Within PBEsol, trigonal NiCuIn (P3m1, no. 156) is found to have a formation energy of 0.23 eV/atom. Within PBEsol, antiperovskite Sr₃SnO (Pm-3m, no. 221) is found to have a lattice constant a of 5.091 Å, a density of 5.003 g/cm³, a mean distance to the nearest neighbour of 2.756 Å and a mean distance from Sn to its 12 nearest neighbours of 3.600 Å. Measurements on it find a = 5.12 Å (perovskite type, X-ray diffraction) and a density of 4.78 g/cm³ (perovskite type).